DFT results

With SOGGA, we obtain for neutral platinum on the lanthanum site in La2Pt4Ga3Al (space group P-4m2, No. 115) (30-atom cell, chemical potentials of the pure elements) (remark: doubtful: it includes the strain energy of another functional's geometry) a formation energy of 3.6 eV.
Calculations on an iodine atom occupying a sulfur lattice site in chalcopyrite AgAlS2 (space group I-42d, No. 122) (1 out of 16) with LDA yield a theoretical widest gap near the Fermi level of 1.396 eV and a theoretical gap between filled and empty levels of 0.000 eV. When undoped AgAlS2 (chalcopyrite, I-42d) is measured, the band gap is 3.13 eV.
Calculations on the (110) facet of Co4Ga3Al (space group P4/mmm, No. 123) (8.0 Å thick) with PBEsol yield a density of states within about 0.2 eV of the Fermi level of 0.804 states/eV per atom.
With vdW-DF, we obtain for the (110) facet of Sc3HfCu2 (space group P4/mmm, No. 123) (6.8 Å thick) a work function of 2.9 eV.
With HSE06, we obtain for K4NaAt5 (space group R-3m) a theoretical smallest direct gap of 3.694 eV.
Calculations on the (110) facet of Ti4AuIn3 (space group P4/mmm, No. 123) (4.2 Å thick) with HISS yield a density of states within about 0.2 eV of the Fermi level of 0.564 states/eV per atom.
With r2SCAN+rVV10, we obtain for Mn2GeI6 (space group P-31m, No. 162) (remark: not the ground state) a formation energy of -0.9 eV per atom.
Calculations on Hf substituting for Zr (site 4 of 4) in Zr4VCN4 (space group Cm) (1 in 12) with OFR2 (remark: doubtful: it includes the strain energy of another functional's geometry) yield a substitution energy of 0.0 eV.
Calculations on the (010) facet of ScRh6Ga5 (space group Cmmm, No. 65) (19.2 Å thick) with PBEsol yield a density of states within about 0.2 eV of the Fermi level of 0.337 states/eV per atom.
With LDA, we obtain for a gold atom occupying a nickel lattice site in NiAgCu2Al6 (space group P3m1, No. 156) (1 out of 4) a density of states within about 0.4 eV of the Fermi level of 0.286 states/eV per atom.
Calculations on Ba substituting for Cs in CsAgCl3 (space group I4/mmm) (1 in 6) with vdW-DF2 yield a substitution energy of -3.0 eV.
Calculations on the (100) facet of La2Rh2Bi (space group P4/mbm, No. 127) (11.5 Å thick) with HSE06 yield a work function of 2.6 eV.
Calculations on P substituting for Mg in LiNbO3-type MgTiO3 (space group R3c) (1 in 8) with DD-RSH-CAM yield a theoretical gap between filled and empty levels of 0.000 eV, a net spin moment of the cell of 1 μB and a largest spin moment on one atom of 0.209 μB.
Calculations on neutral phosphorus on the gallium site in GaAl3PAs3 (space group Pmm2, No. 25) (32-atom cell, chemical potentials of the pure elements) with PBEsol+D3(BJ) (remark: doubtful: it includes the strain energy of another functional's geometry) yield a formation energy of 2.4 eV.
With HSE06, we obtain for an indium atom occupying a molybdenum lattice site in tetragonal BaMoO4 (1 out of 4) a substitution energy of 10.2 eV.
With HSE06, we obtain for a tellurium atom occupying a bromine lattice site (5-fold site) in Rb2HfClBr5 (space group I4mm, No. 107) (1 out of 20) a lattice constant a of 7.687 Å, a lattice constant c of 10.93 Å, a mean distance from the doped site to its nearest neighbour of 2.851 Å and a change in volume per atom of 1.757 %.
With rVV10, we obtain for a titanium atom occupying a niobium lattice site in NbSe2Cl2 (space group P-1, No. 2) (1 out of 6) a net spin moment of the cell of 1 μB and a largest spin moment on one atom of 0.421 μB.
Calculations on AgCu3 (space group Imma) with PBEsol yield a density of states within about 0.2 eV of the Fermi level of 0.287 states/eV per atom.
Calculations on Zn substituting for Hg in Hg2Mo2O7 (space group P2/c) (1 in 8) with PBEsol yield a substitution energy of -0.7 eV.
With PBEsol, we obtain for the (11-20) facet of CoPd4Ni3 (space group P3m1, No. 156) (6.6 Å thick) a density of states within about 0.2 eV of the Fermi level of 1.548 states/eV per atom, a spin polarisation near the Fermi level of -51.20 % and a largest spin moment on one atom of 2.016 μB.
Calculations on the (010) facet of W2CoNi (space group C2/m, No. 12) (8.3 Å thick) with HSE06 yield a density of states within about 0.2 eV of the Fermi level of 0.640 states/eV per atom.
Calculations on a gold atom occupying a rhodium lattice site in BaRh3B2 (space group P6/mmm, No. 191) (1 out of 18) with MACE-MPA-0 (machine-learned potential) yield a substitution energy of 1.1 eV.
Calculations on a (10-10) film of Cu7Zn2 (thickness ≈ 12 Å) with HISS yield a density of states within about 0.2 eV of the Fermi level of 0.226 states/eV per atom.
With LDA, we obtain for RuI3 (space group P63/mcm) (remark: doubtful: the cell's symmetry or starting geometry may have kept it from a lower structure) a density of states within about 0.4 eV of the Fermi level of 0.904 states/eV per atom.
With MS2, we obtain for CuInSe2 (space group I-42m, No. 121) a formation energy of -0.3 eV per atom. Experiment gives CuInSe2 (I-42d) a formation enthalpy of -200 kJ/mol.
With HSE06, we obtain for a tantalum atom occupying a scandium lattice site in ScTe (space group P63/mmc, No. 194) (1 out of 16) a density of states within about 0.4 eV of the Fermi level of 0.471 states/eV per atom.
Calculations on the (100) surface of BaPdCuSb2 (space group P4/nmm) (4.7 Å film) with r²SCAN (remark: doubtful) yield a density of states within about 0.2 eV of the Fermi level of 0.404 states/eV per atom.
Calculations on the (11-20) facet of Cs4BeP2 (space group R-3m, No. 166) (14.9 Å thick) with PBEsol yield a surface energy of 0.3 J/m².
With r²SCAN, we obtain for a neutral In-on-Hf antisite in HfRu2In (space group P4/mmm) (32-atom cell) a density of states within about 0.4 eV of the Fermi level of 0.647 states/eV per atom.
With LDA, we obtain for the (11-20) facet of Sr2MgZn (space group R3m, No. 160) (9.5 Å thick) a work function of 3.0 eV.
Calculations on the (110) facet of Sc3Ir2Sn (space group P4/mmm, No. 123) (8.8 Å thick) with LDA (remark: doubtful: it includes the strain energy of another functional's geometry) yield a surface energy of 1.7 J/m².
Calculations on Ga4AlP3Sb2 (space group Cm, No. 8) with PET-OMat-S (machine-learned potential) yield a volume of 24 Å³ per atom.